bare (110) face of GaAs, surface As atom (bonded to 3 Ga, and to Hf of the adsorbate; 0.3 Å below the adsorbate-free surface's top heavy atom; one of 2 alike) beside the adsorbed product of the step Hf(NMe2)4 → Hf(NMe2)3* + NMe2*, coverage 0.74 × 10¹⁴ cm⁻² by HSE06 ΔSCF on r2SCAN+rVV10 geometries (remark: its lab check passed, but had no case like this; the product may have lower forms) => core-level As 3d5/2 binding-energy shift (relative to the substrate's own line) -0.01 eV
O-precovered Ru(0001) (0.25 ML, hcp sites, 2×2), As atom (bonded to 3 Ru of the surface) of reacted AsH3 (split into As (on Ru) and 3 × H (on Ru)), coverage 0.99 × 10¹⁴ cm⁻² by RPBE ΔSCF on r2SCAN+rVV10 geometries (remark: not checked against measurements; other products may be lower) => core-level As 3d5/2 binding-energy shift (relative to As bonded to 3 H in gaseous AsH3, after adding the adsorbate-free surface's work function) -3.45 eV
bare Ir(111) surface, As atom (bonded to 3 Ir of the surface) of reacted AsH3 (split into As (on Ir) and 3 × H (on Ir)), coverage 0.98 × 10¹⁴ cm⁻² by RPBE ΔSCF on r2SCAN+rVV10 geometries (remark: not checked against measurements; other products may be lower) => core-level As 3d5/2 binding-energy shift (relative to As bonded to 3 H in gaseous AsH3, after adding the adsorbate-free surface's work function) -2.80 eV